r²SCAN+rVV10 gives F-43m InSb(110) on P42/mnm MgF2(110) a work of separation of 0.568 J/m², a shortest distance across of 2.40 Å and an interface dipole of -0.399 eV.
r²SCAN+rVV10 predicts that the R-3m Ti8C5(01-12)/Pm-3m SrTiO3(100) interface (remark: this method failed a lab check: work of separation) has a work of separation of 3.09 J/m².
r²SCAN+rVV10 gives the I4_1md NbAs(101)/R-3m RbSmS2(10-14) interface, coincidence cell 3 (remark: this method failed a lab check: work of separation) a work of separation of 0.814 J/m².
r²SCAN+rVV10 gives the Pm-3m YPt3(100)/C2/m Al2O3(100) interface (remark: this method failed a lab check: work of separation) a work of separation of 1.07 J/m².
r²SCAN+rVV10 gives the I4/m Nb5Te4(100)/I4/mcm Ta2Ni(211) interface a work of separation of 2.29 J/m², a shortest distance across of 2.53 Å and a contact potential of -0.269 eV.
r²SCAN+rVV10 predicts that the I4/mmm In(101)/P-31c Ti6O(0001) interface has a work of separation of 2.66 J/m², a shortest distance across of 2.90 Å and a contact potential of -0.651 eV.
r²SCAN+rVV10 gives the Fm-3m YH2(111)/P6_3/mmc Nb4AlC3(0001) interface a work of separation of 2.39 J/m², a shortest distance across of 1.99 Å and a contact potential of -1.64 eV.
r²SCAN+rVV10 gives Im-3m Nb(110) on Pnnm OsP2(101) (remark: this method failed a lab check: work of separation) a work of separation of 4.68 J/m².
r²SCAN+rVV10 gives the Fm-3m Rh2P(111)/P6_3/mmc Ru(0001) interface a work of separation of 3.50 J/m², a shortest distance across of 2.42 Å and a contact potential of -0.364 eV.
r²SCAN+rVV10 predicts that the Fm-3m Pt(111)/P6_3/mmc Ho(0001) interface has a work of separation of 5.46 J/m², a shortest distance across of 2.61 Å and a contact potential of 2.53 eV.
r²SCAN+rVV10 predicts that I41/amd Sn(100) on P63/mmc Zr2InN(0001), fit 2 has a work of separation of 3.56 J/m², a shortest distance across of 3.04 Å and a contact potential of -0.353 eV.
r²SCAN+rVV10 predicts that P63mc CdS(10-10) on I-42d CuInSe2(101) has a work of separation of 0.624 J/m², a shortest distance across of 2.53 Å and an interface dipole of -0.322 eV.
r²SCAN+rVV10 predicts that the I-42d AgAlSe2(110)/R-3m YOF(0001) interface has a work of separation of 0.592 J/m², a shortest distance across of 1.72 Å and an interface dipole of 1.49 eV.
r²SCAN+rVV10 gives the Pnnm Pd2B(101)/Pnnm FeAs2(010) interface (remark: this method failed a lab check: work of separation) a work of separation of 2.05 J/m².
r²SCAN+rVV10 gives the Fd-3m Y2Ti2O7(100)/Fm-3m SrO(100) interface a work of separation of 1.28 J/m², a shortest distance across of 2.02 Å and an interface dipole of 3.39 eV.
r²SCAN+rVV10 gives the Immm Na2PtO2(011)/R-3 CaSnF6(11-20) interface, coincidence cell 2 a work of separation of 0.791 J/m², a shortest distance across of 2.03 Å and an interface dipole of -1.68 eV.
r²SCAN+rVV10 predicts that the Fm-3m PrH2(110)/Fm-3m TaN(100) interface, coincidence cell 2 has a work of separation of 1.66 J/m², a shortest distance across of 1.87 Å and a contact potential of -1.25 eV.
r²SCAN+rVV10 predicts that P3121 Te(10-10) on Pnma LaYO3(100) has a work of separation of 0.711 J/m², a shortest distance across of 2.32 Å and an interface dipole of 0.959 eV.
r²SCAN+rVV10 gives the F-43m ZnSe(110)/Pm-3m BaSnO3(110) interface, coincidence cell 4 a work of separation of 0.634 J/m², a shortest distance across of 1.79 Å and an interface dipole of -0.145 eV.
r²SCAN+rVV10 predicts that P42/mnm MoO2(100) on P63/mmc Ti3AlC2(0001) has a work of separation of 4.32 J/m², a shortest distance across of 1.97 Å and a contact potential of 1.54 eV.
r²SCAN+rVV10 predicts that the P6_3/mmc Mo2GaC(0001)/I4/mcm Ta2Si(101) interface, coincidence cell 2 has a work of separation of 4.77 J/m², a shortest distance across of 2.45 Å and a contact potential of 0.674 eV.
r²SCAN+rVV10 predicts that the P4/nmm ZrS(001)/I4/mcm Ni2B(211) interface has a work of separation of 1.98 J/m², a shortest distance across of 2.18 Å and a contact potential of -1.94 eV.
r²SCAN+rVV10 gives the Fddd TiGe2(010)/P6/mmm BaAg5(0001) interface a work of separation of 1.81 J/m², a shortest distance across of 2.52 Å and a contact potential of 0.510 eV.
r²SCAN+rVV10 predicts that the P6/mmm TaB2(0001)/Fm-3m Pd(111) interface, coincidence cell 2 has a work of separation of 5.55 J/m², a shortest distance across of 2.45 Å and a contact potential of -0.430 eV.